r2SCAN+rVV10//rev-vdW-DF2 predicts that the reaction RuO(cod)* → RuO* + cod* on Ru(0001) (cod: 1,5-cyclooctadiene) (remark: this method puts whole depositions too far uphill) has a reaction energy (each species adsorbed separately) of 0.17 eV. rev-vdW-DF2 gives NHN* → NH* + N* on TiN(100) (N/Ti-terminated) (remark: not checked against measurements) a reaction energy (each species adsorbed separately) of 0.58 eV. rev-vdW-DF2 predicts that the reaction MoHCp(CO)3* + O* → MoH(cyclo[CCHCHCHCH])(CO)3* + OH* on Mo(110) (remark: this method puts whole depositions too far uphill) has a reaction energy (each species adsorbed separately) of 1.08 eV. optB88-vdW//rev-vdW-DF2 gives the elementary step SiHCl3* → SiHCl2* + Cl* on Si-terminated MoSi2(10-11) (hexagonal phase) (remark: not checked against measurements) a reaction energy (each species adsorbed separately) of -0.67 eV. RPBE//rev-vdW-DF2 gives the dissociation of Rh(acac)(CO)2* into Rh(CO)2* and acac* on the Rh(211) surface (acac: acetylacetonate) (remark: this method puts whole depositions too far uphill) a reaction energy (each species adsorbed separately) of -0.38 eV. optB88-vdW//rev-vdW-DF2 gives the reaction CHOH* → CH* + OH* on Al/Rh-terminated RhAl(110) (remark: not checked against measurements) a reaction energy (each species adsorbed separately) of -0.65 eV. RPBE//r2SCAN+rVV10 gives the reaction N-H* + SiHCl3 → N-SiHCl2* + HCl (first ligand exchange) on β-Si3N4(0001) surface with 6.0 NH2/nm² and 6.0 NH/nm² (slab model with a 1.50 nm² lateral cell) (remark: not checked against measurements) a reaction energy (from the separated reactants to the separated products) of 0.31 eV, a reaction energy (from the separated reactants to the adsorbed products, before desorption) of 0.44 eV and a desorption energy of the gaseous product of -0.13 eV. rev-vdW-DF2 predicts that the surface reaction SiH2N(CH3)2(a) → SiHN(CH3)2(a) + H(a) on the Si termination of TiSi(210) (unit cell axes b < c < a) (remark: not checked against measurements) has a reaction energy (each species adsorbed separately) of 0.09 eV.